Computed values

Compound  Symmetry  Case  Functional  Remark  Result
W₃S₄Se₂  Cm, no. 8  isolated sheet, 2 layers  PBE+D3(BJ)  doubtful  electron affinity 4.43 eV
Hg₂GeO₄  Fddd, no. 70  isolated sheet, 1 layer  PBE+D3(BJ)  -  average nearest-neighbor distance ⟨dNN⟩ 1.834 Å; separation of the outermost nuclei along the surface normal 2.252 Å; unit-cell edge length a 5.806 Å; cell length b 11.42 Å
ordered Cd₀.₅Hg₀.₅Se(112̄0)  P3m1, no. 156  4.4 Å film  r2SCAN+D4  doubtful: it includes the strain energy of another functional's geometry  surface energy σ 0.28 J/m2
Co₇Hf₄Ge₆  Im3̄m, no. 229  Va(Hf)⁰ defect, 34-atom cell  PBE  -  N(E) within ~0.4 eV of EF 0.489 states/eV per atom